PBEsol+SOC gives Cs2KVI6 [Fm-3m] (remark: doubtful: the average over energy may be far from the value at the Fermi level itself, and can even change the other way) a mean density of states in a window of roughly ±0.2 eV centred on E_F of 0.751 states/eV per atom.

r2SCAN meta-GGA gives CsAgF4 [P4/mmm] (remark: doubtful: two programs disagree under PBEsol) a reflectivity at 589 nm of 20.90 %, a n at 589 nm of 0.663 and an extinction coefficient κ (λ = 589 nm) of 0.766.

HSE06 hybrid DFT gives delta-VN (under 4 GPa) a calculated E_gap of 0.0 eV. When VN (NaCl type, Fm-3m) at ambient pressure is measured, the band gap is 0 eV (a metal, no gap).

HSE06 hybrid DFT predicts that Pb2Cd2SSe3 [R3m] has a calculated E_gap of 1.4 eV.

DFT (PBEsol) predicts that Pu3Al [P4mm] (+3.6% (001) biaxial strain) has an a-axis lattice constant of 4.725 Å, a cell length c of 3.526 Å, a D_calc of 16.01 g/cm^3, an average nearest-neighbor distance of 2.670 Å, a d_min(Al–first shell) of 2.921 Å and a longest Al bond length in the first coordination shell of 3.407 Å. When unstrained Pu3Al (SrPb3 type, P4/mmm) is measured, the density is 13.45 g/cm³ (X-ray diffraction).

r2SCAN meta-GGA gives UAs [Pm-3m] a magnetic moment per atom of 1.5 Bohr magnetons per atom.

PBEsol+DMFT predicts that L10 MnGa [P4/mmm] (+2% uniaxial strain parallel to [110]) (remark: not the ground state) has a calculated E_gap of 0.0 eV.

rev-vdW-DF2 gives In3AlNSb3 [P3m1] a mean density of states in a window of roughly ±0.2 eV centred on E_F of 0.190 states/eV per atom.

r2SCAN meta-GGA predicts that Ba2Ge2AsP3 [C2] (+1.6% uniaxial strain parallel to [001]) has a mean atomic volume of 27 Å³/atom.

DFT (PBEsol) gives RuNi5 [Amm2] a mean atomic volume of 11 Å³/atom.

rVV10 gives AlGaSe2 [Cm] a mean atomic volume of 26 Å³/atom.

PET-OMat-S (machine-learned potential) predicts that In2Ga3P5 [Cm] has a Debye temperature Θ_D from the average sound velocity of 354.8 K.

HSE06 hybrid DFT predicts that Mg4HgSe5 [R-3m] has a calculated lowest direct bandgap of 1.484 eV and a median of the optical transition energies of 5.909 eV.

DFT-LDA predicts that Fe2Ga3 [P-3m1] has a softest optical mode frequency at q = 0 (negative if unstable) of 98.90 cm⁻¹.

PET-OMat-S (machine-learned potential) predicts that HfMn2Zn3 [P4/mmm] (remark: not the ground state) has a formation energy from the elements of 0.0 eV/atom.

HSE06 hybrid DFT gives WPdNi2Ge2 [P4mm] ([110]–[001] shear strain: +3.38%) a calculated E_gap of 0.0 eV.

SCAN predicts that Ga2ScB3N6 [P-62m] (fixed Ga2AlB3N6 cell) (remark: doubtful) has a m_e* of 1.35 m_e.

BEEF-vdW gives ScPd2Ni [P4/mmm] (ferromagnetic (100) sheets with alternating magnetization) a magnetic moment per atom of 0.0 Bohr magnetons per atom.

r2SCAN meta-GGA predicts that Pd4Ag [R-3m] has an a-axis lattice constant of 2.782 Å, a cell length c of 34.43 Å, a D_calc of 11.52 g/cm^3, an average nearest-neighbor distance of 2.777 Å, a d_min(Pd–first shell) of 2.776 Å and a longest Pd bond length in the first coordination shell of 2.839 Å.

DFT-LDA gives PbCdSe2 [P3m1] (remark: doubtful: it includes the strain energy of another functional's geometry) a formation energy from the elements of -0.4 eV/atom.

DFT (PBEsol) gives Mn3FePd2Ni6 [Pmm2] a mean atomic volume of 12 Å³/atom.

HSE06 hybrid DFT predicts that Nb3Mo3Ni2 [P4mm] has a formation energy from the elements of 0.1 eV/atom.

HSE06 hybrid DFT predicts that KBiSSe [R3m] (ordering with R3m symmetry, 50% of pairs unlike) has a formation energy from the elements of -0.8 eV/atom.

DFT-LDA predicts that Mg2Pb3Se3S2 [Imm2] (uniaxial [100] strain of +1.5%, laterally clamped) has a calculated E_gap of 0.8 eV.